AM05 gives Ti₅TaSb₂ (P4̄m2, No. 115) (remark: doubtful: the average over energy may be far from the value at the Fermi level itself, and can even change the other way) an electronic density of states near the Fermi level (within about 0.2 eV) of 1.569 states/eV per atom. DFT (PBEsol) gives NiO (R3̄m, No. 166) (uniaxial strain ε = +1.5% along [11̄00]) (remark: doubtful) a hole conductivity effective mass (directional harmonic mean) of 0.886 m0. Experimentally, unstrained NiO (rocksalt, Fm-3m) has a hole mass of 6 m_e.